Simulation summary

An O atom (neighbours Zn at 2.01 Å (which has 4 O), In at 2.08 Å (4 O), In at 2.19 Å (6 O), In at 2.20 Å (6 O); 4.0 Å from the defect) at an O vacancy holding one H (charge 0; as H on metal; the missing O was bonded to 1 In and 2 Zn; nearest metals Zn at 1.8 Å, Zn at 2.2 Å, Zn at 2.8 Å, In at 3.0 Å and Zn at 3.3 Å) in amorphous In-Ga-Zn-O (In:Ga:Zn = 1:1:2) was studied in LAK on r²SCAN geometries (remark: not checked against measurements; a learned potential made the glass; it may ionize in a larger cell; this form is never the stable one in HSE06), where its A$_{iso}$(¹⁷O) equals -82.0 MHz, its principal ¹⁷O hyperfine coupling constant of smallest magnitude equals -72.0 MHz, its intermediate-magnitude principal value of the ¹⁷O hyperfine tensor equals -72.0 MHz and its largest-magnitude ¹⁷O A-tensor principal component equals -102 MHz.
Within r²SCAN with HSE06 band edges, an interstitial Ar atom (Ar$_\text{i}$) in rhombohedral TiBaO$_3$ in R3m, no. 160 (remark: the carriers may be the host's own; a lower state may be missing; the guest may have taken a host atom's site; a charge may not be stable; an unsure finite-size correction; the host's gap is unsure; the carriers probably lie mostly on the host's atoms) is found to have a (3+/4+) CTL above the VBM of 0.04 eV and a (3+/4+) CTL below the CBM of 3.92 eV.
H loss from CH$_2$FCHF$_2$⁺ to give CHF$_2$CHF⁺ in the gas phase (parent molecule: 1,1,2-trifluoroethane) was studied in ωB97M-V//ωB97X-D3(BJ) (remark: not checked against measurements), where its energy of dissociation at 0 K equals 2.08 eV.
Within DLPNO-CCSD(T)/CBS//B3LYP-D4 plus ωB97M-V/SMD solvation, the reaction SiH$_2$(SiH$_3$)-SiH$_3$ + HF (Si-Si cleavage, aqueous, Si cluster model) (no further explicit waters, etchant at 1 mol/L, direct path with no adduct) (remark: this method missed its lab check) is found to have a Gibbs free energy barrier at 25 °C (largest rise from the reactants or any preceding minimum) of 202.4 kJ mol⁻¹ and a log10 of the Eyring rate constant per bond (s⁻¹) at 25 °C and 1 M etchant of -22.7.
Within harmonic transition-state theory on RPBE//rev-vdW-DF2, the elementary step *NH → *H + *N on the Al-terminated (100) surface of RuAl is found to have a log10 of the forward rate coefficient in s⁻¹ at 200 °C of -3.8, a log10 of the forward rate coefficient in s⁻¹ at 300 °C of -0.9, a log10 of the forward rate coefficient in s⁻¹ at 400 °C of 1.2 and a base-10 logarithm of the per-site reverse rate constant in s⁻¹ at 300 °C and unit coverages of -0.3.
Within rev-vdW-DF2, MoHCp2 adsorbed on Mo(111) (remark: some starts fell apart, so it may be short-lived) is found to have a shortest molybdenum-molybdenum bond from adsorbate to surface of 2.44 Å, a shortest C-Mo distance (adsorbate C, surface Mo) of 2.32 Å, a shortest H-Mo distance (adsorbate H, surface Mo) of 1.94 Å, a maximum Mo-C bond length within the adsorbate of 2.64 Å, a longest C-C bond length in the adsorbate of 1.44 Å and a d(Mo–H) in the adsorbate of 1.88 Å.
A substitutional Ir impurity at the C site (Ir$_\text{C}$) in 3C-SiC in F-43m, no. 216 (dopant-favourable growth limit, (Δμ_Ir, Δμ_C) = (-0.87, 0) eV with respect to the elements) was studied in r²SCAN with HSE06 band edges (remark: not converged with the cell's size; not checked against measurements), where its formation energy (charge +1, Fermi level at VBM) equals 3.02 eV, its formation energy (charge -1, Fermi level at VBM) equals 7.94 eV and its ΔH$_f$ (E$_F$ = E$_{VBM}$ + E$_g$/2) equals 4.13 eV.
Within harmonic transition-state theory on r²SCAN+rVV10//rev-vdW-DF2, splitting of CH$_3$N(CH$_2$)CH$_3$* into N(CH$_3$)$_2$* and CH$_2$* on Al-terminated γ-TiAl(110) (remark: the same calculation in rev-vdW-DF2 missed its lab check on barriers; the slab's lower magnetic state isn't used) is found to have a log10 of the forward rate coefficient in s⁻¹ at 200 °C of 5.9, a log10 of the forward rate coefficient in s⁻¹ at 300 °C of 7.3, a log10 of the forward rate coefficient in s⁻¹ at 400 °C of 8.3 and a base-10 logarithm of the per-site reverse rate constant in s⁻¹ at 300 °C and unit coverages of -1.1.
the gas-phase dissociative ionization e⁻ + ZnEt(OSiH3) → Zn(OSiH3)⁺ + C2H5 + 2 e⁻ was studied in CCSD(T)//ωB97X-D3(BJ) (remark: not checked against measurements), where its 0 K thermochemical threshold energy equals 11.83 eV.
Within CCSD(T)//ωB97X-D3(BJ), bond scission in a free Ir(O$_2$CH)$_2$ molecule to form Ir(O$_2$CH) and O$_2$CH (remark: not checked against measurements; a ground state's spin is unsure) is found to have a ΔE$_{diss}$(0 K) of 5.23 eV.
the polar dissociation of an isolated Si(NCO)$_3$ molecule to Si(NCO)$_2$⁺ and NCO⁻ by electron impact was studied in B2GP-PLYP-D3(BJ)//ωB97X-D3(BJ) (remark: not checked against measurements), where its 0 K thermochemical threshold energy equals 8.85 eV.
Within r2SCAN meta-GGA, Sc-doped wurtzite AlN with Sc on 16.7% of cation sites (uniform switching path through layered-hexagonal, (0001) film, ε$_{biax}$ = -1%, one quasirandom Al$_{40}$Sc$_8$N$_{48}$ cell) is found to have a half of the polarisation reversal 2P_s along the c-axis of 128.9 μC cm⁻².
the gas-phase protolysis WH2Cp2 + HI → WHCp2I + H2 was studied in ωB97X-D3(BJ), where its change in entropy from reactants to products at 298 K and 1 bar equals -26.1 J/(mol K) and its ΔZPVE from reactants to products equals -4.0 kJ mol⁻¹.
substitutional Cu on Mo sites at the MoSi$_2$(110)/TiN(111) interface (tetragonal MoSi$_2$, Ti-terminated TiN) (A = 0.71 nm² per solute, coincidence lattice of 4:9 surface meshes, azimuthal rotation 0.1°, TiN strained by 0.9% and 0.6%) was studied in r2SCAN meta-GGA (remark: this method missed its lab check; an idealized interface, with no sites tried inside the TiN; the conductor would break within itself first), where its Rice-Wang embrittlement energy per solute atom, signed negative for embrittlers and positive for cohesion enhancers, solute ending up on the MoSi$_2$ fracture surface equals -0.74 eV and its ΔW$_{sep}$ (solute on the MoSi$_2$ fracture surface) equals -0.17 J m-2.
An O atom (bonded to 2 In and 1 Ga; 2.39 Å from the defect) at an O vacancy holding one H (charge -1; as H on metal; the missing O was bonded to 2 Ga and 1 Zn; nearest metals Zn at 1.6 Å, Ga at 1.8 Å, Ga at 1.9 Å, Zn at 3.2 Å and In at 3.3 Å) in a-InGaZnO$_4$ was studied in HSE06 on r²SCAN geometries (remark: such values missed their lab check; a learned potential made the glass; it may ionize in a larger cell; metals trap two of the electrons, and in HSE06 such forms are almost never as stable as charge +1), where its oxygen-17 quadrupolar coupling C_Q equals 6.52 MHz.
Within harmonic transition-state theory on RPBE//rev-vdW-DF2, HI_ads + O_ads -> OH_ads + I_ads on Mo$_3$Si(110) (Si-terminated) is found to have a base-10 logarithm of the per-site forward rate constant in s⁻¹ at 200 °C and unit coverages of 12.5, a base-10 logarithm of the per-site forward rate constant in s⁻¹ at 300 °C and unit coverages of 12.5, a base-10 logarithm of the per-site forward rate constant in s⁻¹ at 400 °C and unit coverages of 12.5 and a base-10 logarithm of the per-site reverse rate constant in s⁻¹ at 300 °C and unit coverages of 2.1.
Within r²SCAN+rVV10, RuCp2 adsorbed on amorphous Al2O3 with 7.2 F per nm² (molecular adsorption, coverage 0.90 nm⁻²) (remark: one small patch, and a learned potential made the glass; the surface is metastable, as it has a lower form) is found to have a shortest adsorbate–surface C–Al distance of 2.44 Å, a largest Ru-C bond length change upon adsorption of -0.027 Å and a largest C-C bond length change, adsorbed minus free molecule of 0.027 Å.
Within rev-vdW-DF2//r²SCAN+rVV10, EtOH adsorbed on hydroxylated monoclinic ZrO2(-111), with 4.5 bridging OH per nm² (molecular adsorption, coverage 0.75 nm⁻²) (remark: not checked against measurements; a bond of the surface opens) is found to have an E$_{slab}$+ads − E$_{slab}$ − E$_{ads}$,free of -1.24 eV.
Within r2SCAN meta-GGA, S-decorated O vacancy near the interface of amorphous Al$_2$O$_3$ on amorphous InGaZn$_4$O$_7$ (at a depth of 0.1 Å in amorphous Al$_2$O$_3$ from interface 1) (remark: one site in one model; a nearby site is lower; a lower state of another sort isn't counted; a lower structure may be missing; the defect moves or rebonds away from this site; its depth differs with its charge; not checked against measurements) is found to have an E$_b$(S) at constant q = +2 (vs. free S atom, E$_b$ > 0 means bound) of 2.64 eV and an energy required to remove the S atom to a free atom, with the Fermi level at the VBM of amorphous InGaZn$_4$O$_7$ of 2.64 eV.
Within TASK, O vacancy in the vicinity of the a-In$_3$GaZn$_2$O$_8$/a-Al$_2$O$_3$ interface (a-In$_3$GaZn$_2$O$_8$ side, 5.4 Å from interface 1, local coordination 3 In + 1 Zn) (remark: one site in one model; shallow levels aren't counted; a nearby site is lower; a lower state of another sort isn't counted; a lower structure may be missing) is found to have a most stable defect charge state with the Fermi energy at the amorphous In$_3$GaZn$_2$O$_8$ valence-band edge of 2 e and a stable charge state at the CBM of amorphous In$_3$GaZn$_2$O$_8$ of 0.00 e.
The reaction SiH2CH3* → SiH2* + CH3* (decomposition of an adsorbed fragment; the group's CH3 moves to a surface Si atom that is three or more bonds from its site, and its Si atom bonds to a surface Ge atom that is two bonds from its site) at the two atoms of one dimer (Si-SiH2CH3 and Si-H) on otherwise clean Si0.5Ge0.5(001)-2×1, strained to the lattice of Si (−2.0%) (2.36 nm² cell) was studied in HSE06-D3(BJ)//r²SCAN+rVV10 (remark: not checked against measurements; a state with two lone dangling bonds may have a lower, spin-polarized form; one random arrangement of the alloy), where its reaction energy (negative = exothermic) equals -0.16 eV.
Within rev-vdW-DF2, the surface dissociation step C$_2$H$_4$(ad) → 2 CH$_2$(ad) on platinum(111) (remark: not checked against measurements) is found to have a ΔE of reaction with adsorbates at infinite separation of 0.61 eV.
Within DFT-LDA, wurtzite GaN with Lu on 8.33% of the cation sites ((0001) film at +1% biaxial strain, one quasi-random Ga44Lu4N48 cell, single domain) (remark: not checked against measurements) is found to have a C$_{11}$ of 318 GPa, a C$_{12}$ of 126 GPa, a C$_{13}$ of 107 GPa, a C$_{33}$ of 326 GPa and a C$_{44}$ of 90 GPa.
A C atom (in C4HF6; bonded to H and 2 C, and to Ru of the surface) of reacted hexafluorobutadiene (turned into C4HF6 (with H from the slab, on Ru)) on Ru(0001) fully covered with fcc-site H (θ = 0.99 nm⁻²) was studied in PBEsol ΔSCF on r²SCAN+rVV10 geometries (remark: not checked against measurements; other products may be lower), where its core-level C 1s binding-energy shift (relative to C bonded to 2 C and F in gaseous C4F6, after adding the adsorbate-free surface's work function) equals -4.80 eV.